Calculated properties

A N-for-O substitution next to an Al-for-In substitution in bixbyite In₂O₃ (charge 0, spin 1/2, on the In site with 6 O at a mean 2.18 Å, about C1 symmetry, nucleus: In with 5 O at 2.14 to 2.29 Å and 1 N at 2.22 Å, 2.22 Å from the atom with the most spin) was studied in PBEsol on HSE06 geometries (remark: the isotropic part lacks core polarization), where its ¹¹⁵In isotropic hyperfine constant equals -181 MHz and its anisotropic ¹¹⁵In hyperfine interaction constant b (A∥ = a + 2b) equals -2.50 MHz.